Q: What does HSE06 give for Ti3Ir2Pt [P4/mmm] (-1.2% biaxial strain in the (001) plane)?
A: The volume is 15 Å³/atom.

Q: What does r²SCAN give for TiZrSn2As2 [P4mm]?
A: The volume is 21 Å³/atom.

Q: What does LDA give for Pt2IrGe [Fmmm]?
A: The volume is 15 Å³/atom.

Task: estimate the r²SCAN result for MgZrAg [P4/nmm].
Answer: density of states within about 0.2 eV of the Fermi level 0.339 states/eV per atom, Drude plasma energy (mean over directions) 4.817 eV, Drude plasma energy (in the basal plane) 5.105 eV, Drude plasma energy (along c) 4.183 eV, resistivity times mean free path, ρλ (mean over directions) 16.36 10⁻¹⁶ Ω m² and resistivity times mean free path, ρλ (in the basal plane) 15.16 10⁻¹⁶ Ω m²

Task: estimate the GFN1-xTB (tight binding) result for TiPtS2Se2 [P-3m1] (at 6 GPa) (remark: doubtful: it relaxed to a cell whose proportions differ from the given one's by over 8%; without LO-TO splitting).
Answer: highest zone-center phonon frequency 328 cm-1

Q: What does MACE-MPA-0 (machine-learned potential) give for SnCd2ZnO4 [Imma]?
A: The formation energy is -1.1 eV/atom.

Q: What does r2SCAN+D3(BJ) give for AgAlSSe [Pm]?
A: The mean electron effective mass is 0.32 m_e.

Q: What does r²SCAN give for Ta3NbCo4Ge4 [P-43m]?
A: The mean electron effective mass is 1.55 m_e.